DFT results

Task: estimate the HSE06 result for a vanadium-for-tellurium substitution in gamma-tellurium(IV) oxide (P2_12_12_1) (substituted fraction x = 1/8).
Answer: computed highest occupied to lowest unoccupied eigenvalue gap 2.979 eV, total magnetization of the cell 1 μB and largest local spin magnetic moment μ_spin 0.995 μB

Task: estimate the HSE06+D3(BJ) result for a tellurium-for-iodine substitution in ordered ZrI0.5Br2.5 (Amm2) (substituted fraction x = 1/4).
Answer: computed highest occupied to lowest unoccupied eigenvalue gap 0.000 eV

Task: estimate the PBEsol result for a neutral vacant aluminum site in Al1 In3 N2 P2 (Amm2) (cell size N_atoms = 32).
Answer: computed highest occupied to lowest unoccupied eigenvalue gap 0.000 eV

Q: What does r2SCAN give for a neutral vacant tellurium site (next to 1 Ge, 1 Sb and 2 Sc) in Ge1 Sb1 Sc1 Te4 (P1) (cell size N_atoms = 28)?
A: The computed highest occupied to lowest unoccupied eigenvalue gap is 0.175 eV.

Task: estimate the rVV10 result for a neutral vacant selenium site (site 5 of 8) in S2 Se8 Sn4 Zr1 (P1) (cell size N_atoms = 30).
Answer: computed highest occupied to lowest unoccupied eigenvalue gap 0.000 eV

Task: estimate the LDA result for Si10C9Br (Cm) (close pair) (remark: doubtful: the cells may differ in a second way, such as a distortion that only some of them made, so their differences needn't come from the stated change).
Answer: computed highest occupied to lowest unoccupied eigenvalue gap 0.000 eV

Q: What does PBEsol+D3 give for Be substituting for Se in Se (P3121) (11.1% Be)?
A: The computed highest occupied to lowest unoccupied eigenvalue gap is 0.000 eV.

Task: estimate the HSE06 result for the neutral germanium self-interstitial in ordered Ge0.6Si0.4 (I4_1/amd) (cell size N_atoms = 30).
Answer: computed highest occupied to lowest unoccupied eigenvalue gap 0.118 eV

Q: What does r²SCAN+rVV10 give for a chromium-for-indium substitution in WZ indium monoarsenide (substituted fraction x = 1/18)?
A: The computed highest occupied to lowest unoccupied eigenvalue gap is 0.000 eV.

Q: What does HSE06 give for a zirconium-for-scandium substitution in scandium vanadium oxide (Sc3VO6) (R-3) (16.7% Zr doping)?
A: The computed highest occupied to lowest unoccupied eigenvalue gap is 1.098 eV, the total magnetization of the cell is 5 μB and the largest local spin magnetic moment μ_spin is 2.571 μB.

Q: What does HSEsol give for Ga substituting for Fe (site 3 of 3) in Ba3TiFe2O9 (P-3m1) (1 in 4)?
A: The computed highest occupied to lowest unoccupied eigenvalue gap is 1.360 eV, the total magnetization of the cell is 11 μB and the largest local spin magnetic moment μ_spin is 4.208 μB.

Task: estimate the v2-sregTM result for a fluorine-for-oxygen substitution (4-fold site) in calcium copper platinum oxide (CaCuPtO4) (Imma) (substituted fraction x = 1/16).
Answer: computed highest occupied to lowest unoccupied eigenvalue gap 0.000 eV